Calculated properties

| compound | space group | case | functional | electron work function [eV] |
|---|---|---|---|---|
| ThNbSi3 | P63/mmc | (10-10) surface | r²SCAN | 4.18 |